First-principles data

Fe₃PtAl₄ in P4/mmm, neutral Fe vacancy (V_{Fe}) (site 1 of 3), supercell of 32 atoms by r2SCAN (remark: doubtful) -> density of electronic states g(E) within roughly 0.4 eV on either side of the Fermi level 0.485 states/eV per atom, spin polarization around the Fermi energy -19.29 %, total spin moment per cell 8.37 μB, maximum spin magnetic moment on a single atom 2.427 μB
Sc₄TiO₄Se₄(100) surface in C2/m, film thickness 6.6 Å by HSE12s -> theoretical energy gap 0.0 eV